Calculations on ScTiCu2 (P4/mmm, tetragonal) (-2.4% biaxial strain in the (001) plane) with PBEsol yield an average DOS within approximately ±0.2 eV of the Fermi level of 1.113 states/eV per atom, an avg. Fermi velocity vF of 2.407 10⁵ m/s, a spin polarisation near the Fermi level of 15.75 %, a maximum site-projected spin moment of 0.358 Bohr magnetons, a strain energy of 8.675 meV/atom and an avg. in-plane stress (+ = tension) of -3.545 GPa.
Calculations on CsAgH2 (R-3m, rhombohedral) with LDA (remark: doubtful: it includes the strain energy of another functional's geometry) yield an E_form of 0.17 eV/atom.
Calculations on CuV2Se4 (Fd-3m) (on the lattice of CuCr2Se4) with LDA yield a net spin moment of 0.40 μB/atom.
With PBE, we obtain for TaNbP2 (Pmc21, orthorhombic) an average DOS within approximately ±0.4 eV of the Fermi level of 0.247 states/eV per atom and an energy relative to the ordered Pmm2 structure of -0.019 meV/atom.
Calculations on NaY2FeO6 (R-3) (-1.5% uniaxial strain along [0001]) with PBEsol+U yield a net spin moment of 0.30 μB/atom.
Calculations on Sr2BiTaO6 (Pmm2, orthorhombic) with r²SCAN+rVV10 yield an E_form of -2.69 eV/atom.
With PBE+D4, we obtain for cubic strontium difluoride (at 6 GPa) a lowest optical-branch frequency at the BZ center (negative for an imaginary mode) of 248.2 1/cm and a direction-averaged optical dielectric constant of 2.282. In experiments on SrF2 (fluorite, Fm-3m) at ambient pressure, the electronic permittivity is 2.08.
With PBEsol, we obtain for KLaTi2O6 (Amm2, orthorhombic) a calculated Eg of 2.09 eV.
Calculations on a 2D sheet of BiSbSTe2 (+1.5% biaxial strain in its plane) with PBE yield a calculated Eg of 0.72 eV.
Calculations on a 2D sheet of InBiPBr (+4% biaxial strain in its plane) with HSE06 (remark: doubtful: the gap is so narrow that the bands may be crossed or inverted) yield a calculated Eg of 0.10 eV.
With PBEsol, we obtain for MgB2TiO6 (R-3) a static dielectric constant κ of 15.4.
Calculations on PtPdSi2 (Pmn21) with PBE yield a volume per atom of 15.3 Å3/atom.
With WC, we obtain for Mn2GaAlPb2 (P4mm, tetragonal) (remark: doubtful: it includes the strain energy of another functional's geometry) an E_form of 0.19 eV/atom.
With PBEsol, we obtain for rutile vanadium(IV) oxide (P42/mnm, tetragonal) (on the lattice of TiO2) a mean nearest-neighbor separation of 1.947 Å and a mean distance d_avg of the 6 nearest atoms from the V site of 1.953 Å.
With PBEsol, we obtain for ε-cobalt monosilicide (+0.5% biaxial strain in the (001) plane) a strain energy of 0.652 meV/atom and an avg. in-plane stress (+ = tension) of 2.150 GPa.
With GFN1-xTB (tight binding), we obtain for TaW3S8 (Cm, monoclinic) (+2% biaxial strain in the (100) plane) a volume per atom of 17.1 Å3/atom.
Calculations on a 2D sheet of HfSnSe2S2 (-0.8% uniaxial strain in its plane, at right angles to a shortest lattice vector) with PBE yield an in-plane transverse strain of 0.185 %.
With PET-OMat-S (machine-learned potential), we obtain for K2AuSbCl6 (Fm-3m, cubic) a volume per atom of 30.5 Å3/atom.
Calculations on HfZrNi2Sn2 (R3m, rhombohedral) (+1% uniaxial strain along [0001]) with PBE yield an electron effective mass m* of 0.51 m_0.
Calculations on Pt4Pd3NiSi8 (Pm, monoclinic) with MACE-MPA-0 (machine-learned potential) yield a volume per atom of 14.7 Å3/atom.
Calculations on YIn2AlO6 (R3, rhombohedral) with PBE (remark: doubtful) yield a mh* (harmonic average over directions) of 3.553 m_0.
With PBE, we obtain for a 2D sheet of Sn2GeS5Se (remark: doubtful) a conduction band minimum below the vacuum level of 5.47 eV.
Calculations on a sheet of NbPtS4 (+4.8% biaxial strain in its plane) with GFN1-xTB (tight binding) yield a strain energy of 28.45 meV/atom and an average in-plane stress σ2D (+ tensile, − compressive) of 2.601 N/m.
Calculations on YScAlN3 (Cm, monoclinic) (+1% uniaxial strain along [010]) with PBEsol (remark: doubtful) yield an electron effective mass m* of 0.29 m_0.